Simulation summary

[r2SCAN shifted to the HSE06 gap] Na2AcAlH8 (space group P2/m): refractive index at 589 nm in a direction 11° from the a axis = 2.01, n (λ = 589 nm, E at 33° to c) = 2.06, refractive index along the b axis at 589 nm = 2.12